DD-RSH-CAM run on tetragonal TiPbO₃, Mo substituting for Pb (MoPb) finished: minimum Mo–O interatomic distance in charge state +1 = 1.96 Å, Mo off-site displacement, q = +1 = 0.58 Å